{"compound": "Y2ZnAl3", "space_group": "P63/mmc", "method": "PET-OMAD-S (machine-learned potential)", "V/N [A^3/atom]": 19.5}
{"compound": "PbSSeSn2Te", "space_group": "#107", "method": "DFT-r2SCAN", "V/N [A^3/atom]": 29.3}
{"compound": "Hf2NbS4Se4Ta", "space_group": "#12", "method": "r2SCAN+rVV10", "V/N [A^3/atom]": 22.2}
{"compound": "C4HfSn2Ti", "space_group": "#156", "method": "DFT-HSE06", "V/N [A^3/atom]": 15.2}
{"compound": "NbO5SSnTa", "space_group": "#8", "method": "DFT-r2SCAN", "V/N [A^3/atom]": 16.7}
{"compound": "MgTaCo2", "space_group": "P4/mmm", "system": "+1.6% biaxial strain in the (001) plane", "method": "DFT-HSE06", "remark": "doubtful", "V/N [A^3/atom]": 15.4}
{"compound": "AgTi2Zr", "space_group": "#123", "method": "PET-OMAD-S (machine-learned potential)", "V/N [A^3/atom]": 18.0}
{"compound": "HfSeTe", "space_group": "P3m1", "method": "HSE06+D3(BJ)", "V/N [A^3/atom]": 26.0}
{"compound": "Cu3In2O6Rh", "space_group": "#12", "method": "DFT (LDA)", "V/N [A^3/atom]": 12.5}
{"compound": "Mo4W5", "space_group": "#139", "system": "-2% biaxial strain in the (100) plane", "method": "EAM (force field)", "V/N [A^3/atom]": 15.5}
{"compound": "Al3Lu2Pt", "space_group": "#166", "method": "BEEF-vdW", "V/N [A^3/atom]": 18.8}
{"compound": "La2GaSi", "space_group": "Pmc21", "method": "HSEsol+SOC", "V/N [A^3/atom]": 26.1}
{"compound": "chalcopyrite As2BeSi", "method": "PET-OMAD-S (machine-learned potential)", "V/N [A^3/atom]": 18.8}
{"compound": "Ag2AlBSe4", "space_group": "#82", "method": "PET-OMAD-S (machine-learned potential)", "V/N [A^3/atom]": 21.3}
{"compound": "GePtSi", "space_group": "#31", "method": "TPSS", "V/N [A^3/atom]": 16.9}
{"compound": "AuInPd4", "space_group": "#12", "system": "at 3 GPa", "method": "DFT-PBEsol", "V/N [A^3/atom]": 15.4}
{"compound": "Cd4SSe2Te", "space_group": "#160", "system": "+1% biaxial strain in the (10-10) plane", "method": "DFT (LDA)", "V/N [A^3/atom]": 28.4}
{"compound": "BaLa4O9Sr2", "space_group": "#146", "method": "DFT-PBEsol", "V/N [A^3/atom]": 18.5}
{"compound": "Mg2Pb2SSe3", "space_group": "#156", "method": "DFT-r2SCAN", "V/N [A^3/atom]": 31.1}
{"compound": "Ag2KPTe4", "space_group": "#121", "method": "optPBE-vdW", "V/N [A^3/atom]": 33.2}
{"compound": "CuTiP2", "space_group": "P4/nmm", "method": "DFT-r2SCAN", "V/N [A^3/atom]": 13.6}
{"compound": "Pd2W", "space_group": "#71", "system": "+1% biaxial strain in the (001) plane", "method": "DFT-PBEsol", "V/N [A^3/atom]": 14.8}
{"compound": "Ag7Cu", "space_group": "Fm-3m", "method": "SG4", "V/N [A^3/atom]": 16.1}
{"compound": "CaLi2Na2P2", "space_group": "#166", "method": "DFT-HSE06", "V/N [A^3/atom]": 19.5}